DFT-PBEsol predicts that TiGeSiO6 (P2) (-3% uniaxial strain along [010], other dimensions held) (remark: doubtful) has a hole mass (harmonic mean over directions) of 2.718 m_e. DFT-PBEsol predicts that Sr2ZnN2 (I4/mmm) (-1% biaxial strain in the (100) plane) (remark: doubtful) has a hole mass (harmonic mean over directions) of 0.750 m_e. DFT-PBE gives Ge1 O6 Si2 (C222) ([100] axis strained uniaxially by -0.5%) (remark: doubtful) a hole mass (harmonic mean over directions) of 2.988 m_e. DFT-PBEsol predicts that Ag1 Ga1 Mg2 Se4 (Pmn2$_1$) has a hole mass (harmonic mean over directions) of 0.446 m_e. DFT-PBE predicts that ordered Hf$_{0.25}$Zr$_{0.75}$O$_2$ (Amm2) (external pressure of 15 GPa) has a hole mass (harmonic mean over directions) of 1.091 m_e. GLLB-SC gives a sheet of Bi2S3 (+2% biaxial strain in its plane) a hole mass (harmonic mean over directions) of 1.217 m_e. DFT-PBE predicts that Al2 La1 Lu1 O6 (R32) has a hole mass (harmonic mean over directions) of 0.934 m_e. AM05 predicts that ScPb2NbO6 (Pmm2) (-4.5% biaxial strain in the (010) plane) has a hole mass (harmonic mean over directions) of 0.479 m_e. DFT-PBEsol gives Ba4Hf2ZrTiO12 (I4mm) (-1.5% uniaxial strain along [100]) (remark: doubtful) a hole mass (harmonic mean over directions) of 1.245 m_e. In experiments on unstrained SiC (4H, P63mc), the hole mass is 1 m_e (300 K). GFN1-xTB (tight binding) predicts that 21R-silicon carbide ([11$\bar{2}$0]–[1$\bar{1}$00] shear strain: +4.5%) has a hole mass (harmonic mean over directions) of 1.027 m_e. DFT-PBEsol predicts that Ba1 Hf2 O6 Pb1 (Pmm2) ([001] axis strained uniaxially by +0.8%) (remark: doubtful) has a hole mass (harmonic mean over directions) of 1.504 m_e. r2SCAN+D3(BJ) predicts that ordered ZnSn$_{0.5}$Si$_{0.5}$O$_3$ (R3) (remark: doubtful) has a hole mass (harmonic mean over directions) of 2.141 m_e. DFT-PBEsol predicts that O6 Pb1 Sn1 Sr1 Ti1 (Pmmm) has a hole mass (harmonic mean over directions) of 0.579 m_e. DFT-PBE predicts that tantalum pentoxide (Cmmm) ([010]–[100] shear strain: +4.5%) has a hole mass (harmonic mean over directions) of 1.923 m_e. LAK predicts that Ge5 Pb4 Zr1 (I$\bar{4}$) (remark: doubtful: the gap is so narrow that the bands may be inverted) has a hole mass (harmonic mean over directions) of 0.509 m_e. rSCAN gives PbHgS2 (R-3m) (remark: doubtful) a hole mass (harmonic mean over directions) of 0.441 m_e. PBE+D3(BJ) gives WMo3S3Se5 (P3m1) (+2.4% biaxial strain in the (0001) plane, other dimensions held) a hole mass (harmonic mean over directions) of 0.835 m_e, an energy relative to the unstrained cell of 15.62 meV/atom and a mean in-plane stress, positive in tension of 5.457 GPa. rev-vdW-DF2 gives ordered Hf$_{0.25}$Zr$_{0.5}$Ti$_{0.25}$O$_2$ (C222) (-3% [100] uniaxial strain, lateral dimensions fixed) (remark: doubtful) a hole mass (harmonic mean over directions) of 2.892 m_e. revTPSS predicts that Cu2 Mg1 Se4 Si1 (Pmn2$_1$) (-4.5% [100] uniaxial strain, lateral dimensions fixed) has a hole mass (harmonic mean over directions) of 0.481 m_e. rev-vdW-DF2 gives Hf1 O3 Sn1 (R$\bar{3}$) (biaxial ε$_∥$ = -4.5%, (0001) plane) a hole mass (harmonic mean over directions) of 0.501 m_e, an energy relative to the unstrained cell of 47.22 meV/atom and a mean in-plane stress, positive in tension of -9.925 GPa. DFT-r2SCAN gives As3 Ga5 In1 P3 (P3m1) (external pressure of 4.5 GPa) a hole mass (harmonic mean over directions) of 0.215 m_e. DFT-PBE predicts that ordered Sc$_{0.625}$In$_{0.375}$N (Pmm2) (remark: doubtful) has a hole mass (harmonic mean over directions) of 0.659 m_e. DFT-PBEsol gives cadmium zirconate (R3c) ([1$\bar{1}$00] axis strained uniaxially by +1.5%) (remark: doubtful) a hole mass (harmonic mean over directions) of 2.348 m_e. DFT-r2SCAN gives Cd3 Mn1 Te4 (Pmm2) (biaxial ε$_∥$ = +1.5%, (001) plane) a hole mass (harmonic mean over directions) of 0.306 m_e, a largest spin moment on one atom of 4.406 μB, an energy relative to the unstrained cell of 1.823 meV/atom and a mean in-plane stress, positive in tension of 0.563 GPa.